Computed values

With PBEsol, we obtain for the rock-salt ZrN Σ17 (223)[1-10] symmetric tilt grain boundary (remark: not checked against measurements) an E_GB of 2.283 J/m2. With RPBE, we obtain for the Σ3 (22-1)/(001)[1-10] asymmetric tilt grain boundary in fluorite CoSi2 (remark: not checked against measurements; may include another fault beside the boundary; a lower structure may exist) an E_GB of 0.751 J/m2.